Simulation summary

Crystal, Case, Functional, Remark, Energy referenced to the polar Pca21 film [meV per formula unit]
antipolar Pbca phase of HfO2 with Y substituted on 6.25% of the cation sites and 1.56% of the O sites vacant for charge compensation, "polar-phase (001) in-plane lattice, ε∥ = -3%, this phase in its lowest-energy epitaxial orientation, single quasirandom Hf30Y2O63 supercell", HSE06 on r2SCAN+rVV10 geometries, not checked against measurements, -88.1